Simulation summary

C6H8N2O2 (space group P21/c) (under 4 GPa) was studied in OFR2, where its hole effective mass m_h* harmonically averaged over directions equals 2.043 m_e.
Within r²SCAN, V6WFe (space group Amm2) (+1% biaxial strain in the (001) plane) is found to have an electronic DOS in a window of about ±0.2 eV centered on the Fermi energy of 1.021 states/eV per atom, an E_strained − E_unstrained of 1.883 meV per atom and an average in-plane stress (tensile positive) of 2.536 GPa.
Within LDA, the zirconium selenide ZrSe2 (space group R-3m) is found to have a volume of 24.2 Å³/atom.
high-pressure clinoenstatite (MgSiO3) (space group C2/c) (under biaxial strain of -1% in the (100) plane) was studied in revTPSS, where its calculated bandgap energy equals 4.93 eV. Experiment gives unstrained MgSiO3 (enstatite, Pbca) a band gap of 8.8 eV (300 K, normal-incidence specular reflectance).
HfVS3Se (space group Pm) was studied in PBEsol+DMFT, where its largest persistent d-electron local moment in the paramagnet equals 0.950 μB, its maximum short-time (τ = 0) d-shell moment equals 1.933 μB and its mass enhancement factor equals 1.810.
A15 V3Au (-1% strain applied along the [001] axis) was studied in SCAN, where its electronic DOS in a window of about ±0.2 eV centered on the Fermi energy equals 1.536 states/eV per atom.
intermetallic Rh2NiAl4 (space group R-3m) was studied in HSE (remark: without LO-TO splitting), where its top zone-centre optical mode equals 363 cm-1.
intermetallic Nb2Ru7 (space group C2/m) (constrained to the Nb2Ni7 lattice) was studied in r²SCAN, where its ⟨d_NN⟩ equals 2.364 Å and its average Ru-site bond length (first coordination sphere) equals 2.541 Å.
Within HSE, Pd3Ni3GeSi5 (space group P4mm) (-3.6% strain applied along the [110] axis) is found to have a volume of 12.7 Å³/atom.
SrTlO6I (space group P312) was studied in MACE-MPA-0 (machine-learned potential), where its Hill-averaged shear modulus G_H equals 29.06 GPa, its Hill Young's modulus E_H equals 76.40 GPa, its stiffness matrix element C11 equals 147.9 GPa, its stiffness matrix element C12 equals 88.95 GPa, its stiffness matrix element C13 equals 35.23 GPa and its stiffness matrix element C33 equals 72.44 GPa.
MnPbSb2O8 (space group Cmmm) was studied in optB88-vdW (remark: doubtful: it includes the strain energy of another functional's geometry), where its formation energy equals -1.41 eV atom⁻¹.
Within CAM-B3LYP, Lu2S3 (space group Pnma) is found to have a calculated bandgap energy of 4.29 eV. As measured, Lu2S3 (corundum, R-3c) has a band gap of 3.18 eV.
intermetallic W2Ru5Pt (space group Amm2) was studied in OFR2, where its electronic DOS in a window of about ±0.2 eV centered on the Fermi energy equals 0.651 states/eV per atom.
Within GGA-PBEsol, intermetallic VPt2Al4 (space group R-3m) (+2% strain applied along the [1-100] axis) (remark: not the ground state; doubtful: the result may have an error that comes from the set-up or the analysis) is found to have a largest atomic spin magnetic moment of 1.991 μB.
Within GGA-PBEsol, Mo2InGaO8 (space group Imm2) (+4.5% shear strain between [001] and [010]) is found to have a magnetic moment of 0.15 Bohr magnetons per atom.
Within HSE, intermetallic La2Ru3CoGa4 (space group P-4m2) is found to have a calculated bandgap energy of 0.00 eV.